Ca2PO3N [Pnma]
functional: HSE06
calculated E_g: 5.48 eV